First-principles data

Within r²SCAN + transition-state theory with a kT/h prefactor, near-interfacial V_O in an amorphous HfO2/In2O3 bilayer, both layers amorphous (5.4 Å into the amorphous HfO2 from interface 1, total charge +2, reaction: H in the O vacancy + H on a nearby anion → the vacancy + H2) (remark: one path at one site in one model; may include a change elsewhere in the stack; not checked against measurements) is found to have a log10 of the zero-point-corrected forward rate per second (at 125 °C) of -0.3, a log10 of the zero-point-corrected forward rate per second (at 400 °C) of 5.3, a log10 of the zero-point-corrected reverse rate per second (at 125 °C) of 5.3 and a log10 of the zero-point-corrected reverse rate per second (at 400 °C) of 8.7.

near-interfacial V_O in an amorphous HfO2/InGa3Zn2O8 bilayer, both layers amorphous (0.9 Å into the amorphous HfO2 from interface 2, total charge +1, reaction: H in the O vacancy → the vacancy + H on a nearby anion) was studied in HISS + transition-state theory with a kT/h prefactor (remark: one path at one site in one model; not checked against measurements), where its log10 of the zero-point-corrected forward rate per second (at 125 °C) equals -8.9 and its log10 of the zero-point-corrected forward rate per second (at 400 °C) equals 0.2.

silicon dangling bond with two Si neighbors and one O neighbor, near the interface between Si(001) and HfSiO4 (0.6 Å into the Si from interface 2, the lower (001) face of Si against HfSiO4, total charge 0, reaction: Si• + H2 → Si-H + H) was studied in RPBE + transition-state theory with a kT/h prefactor (remark: one path at one site in one model; the released atom ends up bonded, not free; the same calculation in HSE06 missed its lab check), where its log10 of the zero-point-corrected forward rate per second (at 125 °C) equals 5.6, its log10 of the zero-point-corrected forward rate per second (at 400 °C) equals 8.8, its log10 of the zero-point-corrected reverse rate per second (at 125 °C) equals 4.6 and its log10 of the zero-point-corrected reverse rate per second (at 400 °C) equals 8.2.

Within r²SCAN + transition-state theory with a kT/h prefactor, a Ge dangling bond (backed by three Ge) near the interface of Al2O3 on Ge(001) (0.7 Å into the Ge from interface 1, the upper (001) face of Ge against Al2O3, total charge +1, reaction: Ge-H + H on an anion → bare Ge + H2) (remark: one path at one site in one model; an end point may not be fully relaxed; the reactants have a lower arrangement; not checked against measurements) is found to have a log10 of the zero-point-corrected forward rate per second (at 125 °C) of -12.9 and a log10 of the zero-point-corrected forward rate per second (at 400 °C) of -2.1.

Within HSE06 + transition-state theory with a kT/h prefactor, a Si dangling bond (backed by one Ge, one O and one Si) near the interface of HfO2/SiO2 on Si0.75Ge0.25(001) strained to Si (0.6 Å into the Si0.75Ge0.25 from interface 1, the upper (001) face of Si0.75Ge0.25 against SiO2, total charge 0, reaction: Si-F + H2O → Si-OH + HF) (remark: one path at one site in one model; the molecule starts bonded to another atom; more than one step, with one saddle converged; not checked against measurements) is found to have a log10 of the zero-point-corrected forward rate per second (at 125 °C) of -28.5 and a log10 of the zero-point-corrected forward rate per second (at 400 °C) of -11.4.

Within HSE06 + transition-state theory with a kT/h prefactor, a Si dangling bond (backed by three Si) near the interface of Al2O3 on Si(001) (0.9 Å into the Si from interface 1, the upper (001) face of Si against Al2O3, total charge 0, reaction: Si-H + H′2 → Si-H′ + HH′) (remark: one path at one site in one model; more than one step, with one saddle converged; this method missed its lab check) is found to have a log10 of the zero-point-corrected forward rate per second (at 125 °C) of -7.2, a log10 of the zero-point-corrected forward rate per second (at 400 °C) of 1.3, a log10 of the zero-point-corrected reverse rate per second (at 125 °C) of -7.2 and a log10 of the zero-point-corrected reverse rate per second (at 400 °C) of 1.2.

a trivalent silicon defect bonded to three carbon atoms near the interface of SiO2 on the polar faces of 4H-SiC (0.8 Å into the 4H-SiC from interface 1, the Si face, (0001), of 4H-SiC against SiO2, total charge 0, reaction: Si-Cl + H2O → Si-OH + HCl) was studied in RPBE + transition-state theory with a kT/h prefactor (remark: one path at one site in one model; an end point may not be fully relaxed; not checked against measurements), where its log10 of the zero-point-corrected forward rate per second (at 125 °C) equals -6.9 and its log10 of the zero-point-corrected forward rate per second (at 400 °C) equals 1.4.

a regular Si-O bond near the interface of Si4O5N2 on Si(001) (0.7 Å into the Si from interface 1, total charge 0, reaction: Si-O + HF → Si-F + H-O) was studied in HISS + transition-state theory with a kT/h prefactor (remark: one path at one site in one model; not checked against measurements), where its log10 of the zero-point-corrected forward rate per second (at 125 °C) equals 8.7, its log10 of the zero-point-corrected forward rate per second (at 400 °C) equals 10.6, its log10 of the zero-point-corrected reverse rate per second (at 125 °C) equals -6.8 and its log10 of the zero-point-corrected reverse rate per second (at 400 °C) equals 1.5.

a Si dangling bond bonded to two Si atoms and one O atom near the SiO2/strained Si0.75Ge0.25(001) interface, Si0.75Ge0.25 at the in-plane lattice constant of Si (0.7 Å into the Si0.75Ge0.25 from interface 2, total charge 0, reaction: Si-H + H′2 → Si-H′ + HH′) was studied in RPBE + transition-state theory with a kT/h prefactor (remark: one path at one site in one model; the same calculation in HSE06 missed its lab check), where its log10 of the zero-point-corrected forward rate per second (at 125 °C) equals -3.1 and its log10 of the zero-point-corrected forward rate per second (at 400 °C) equals 3.7.

an N dangling bond (backed by two Si) near the interface of Si3N4 on Si(001) (3.3 Å into the amorphous Si3N4 from interface 1, total charge 0, reaction: N-H + H′2 → N-H′ + HH′) was studied in HSE06 + transition-state theory with a kT/h prefactor (remark: one path at one site in one model; not checked against measurements), where its log10 of the zero-point-corrected forward rate per second (at 125 °C) equals -23.3, its log10 of the zero-point-corrected forward rate per second (at 400 °C) equals -8.3, its log10 of the zero-point-corrected reverse rate per second (at 125 °C) equals -27.0 and its log10 of the zero-point-corrected reverse rate per second (at 400 °C) equals -10.5.

Within HISS + transition-state theory with a kT/h prefactor, an As dangling bond backed by one As atom, one Ga atom and one In atom near the Al2O3 interface with the As-terminated (001) face of In0.5Ga0.5As (1.3 Å into the In0.5Ga0.5As from interface 1, the upper As-terminated (001) face of In0.5Ga0.5As against Al2O3, total charge 0, reaction: As-H + H2O → As-OH + H2) (remark: one path at one site in one model; an end point may not be fully relaxed; more than one step, with one saddle converged; not checked against measurements) is found to have a log10 of the zero-point-corrected forward rate per second (at 125 °C) of -9.1, a log10 of the zero-point-corrected forward rate per second (at 400 °C) of 0.1, a log10 of the zero-point-corrected reverse rate per second (at 125 °C) of -2.1 and a log10 of the zero-point-corrected reverse rate per second (at 400 °C) of 4.3.

regular In-O bond near the a-HfO2/a-In3GaZn2O8 interface (2.3 Å into the amorphous In3GaZn2O8 from interface 1, total charge 0, reaction: In-O + H2 → In-H + H-O) was studied in HSE06 + transition-state theory with a kT/h prefactor (remark: one path at one site in one model; the bonds that change differ from those named; not checked against measurements), where its log10 of the zero-point-corrected forward rate per second (at 125 °C) equals 0.0, its log10 of the zero-point-corrected forward rate per second (at 400 °C) equals 5.5, its log10 of the zero-point-corrected reverse rate per second (at 125 °C) equals 9.4 and its log10 of the zero-point-corrected reverse rate per second (at 400 °C) equals 11.1.

Within LC-ωPBE + transition-state theory with a kT/h prefactor, an interfacial Si dangling bond (O₂Si back-bonds) at the Si(111)/SiO2 interface (1.4 Å into the amorphous SiO2 from interface 1, total charge 0, reaction: Si• + H2 → Si-H + H) (remark: one path at one site in one model; the released atom ends up bonded, not free; an end point may not be fully relaxed; more than one step, with one saddle converged; the same calculation in HSE06 missed its lab check) is found to have a log10 of the zero-point-corrected forward rate per second (at 125 °C) of 4.5 and a log10 of the zero-point-corrected forward rate per second (at 400 °C) of 8.1.

near-interfacial V_O in an amorphous HfO2/InGaZn4O7 bilayer, both layers amorphous (0.6 Å into the amorphous InGaZn4O7 from interface 1, total charge +2, reaction: H in the O vacancy + H on a nearby anion → the vacancy + H2) was studied in HSE06 + transition-state theory with a kT/h prefactor (remark: one path at one site in one model; not checked against measurements), where its log10 of the zero-point-corrected forward rate per second (at 125 °C) equals 3.3 and its log10 of the zero-point-corrected forward rate per second (at 400 °C) equals 7.4.

Within RPBE + transition-state theory with a kT/h prefactor, an N dangling bond (backed by two Si and one Al) near the interface of Si3N4 on the polar faces of Al0.25Ga0.75N (1.2 Å into the amorphous Si3N4 from interface 1, the metal face, (0001), of Al0.25Ga0.75N against Si3N4, total charge 0, reaction: N-H + H′2 → N-H′ + HH′) (remark: one path at one site in one model; an end point may not be fully relaxed; more than one step, with one saddle converged; not checked against measurements) is found to have a log10 of the zero-point-corrected forward rate per second (at 125 °C) of -1.2 and a log10 of the zero-point-corrected forward rate per second (at 400 °C) of 4.8.

an N vacancy near the interface of a Si3N4 layer on the polar faces of GaN (1.4 Å into the amorphous Si3N4 from interface 2, the N face, (000-1), of GaN against Si3N4, total charge +1, reaction: the N vacancy + H2 → 2 H on its cations) was studied in HSE06 + transition-state theory with a kT/h prefactor (remark: one path at one site in one model; the bonds that change differ from those named; the reactants have a lower arrangement; not checked against measurements), where its log10 of the zero-point-corrected forward rate per second (at 125 °C) equals 3.0 and its log10 of the zero-point-corrected forward rate per second (at 400 °C) equals 7.3.